Simulation summary

CdIn₂O₄ (I4₁/amd), arsenic on the cadmium site, 1 out of 4 / r2SCAN+rVV10 / energy of substitution 2.68 eV
pyrite-type PdN₂ (Pa3̄), iridium on the palladium site, 1 out of 16 / GGA-PBEsol (remark: doubtful) / energy of substitution -0.27 eV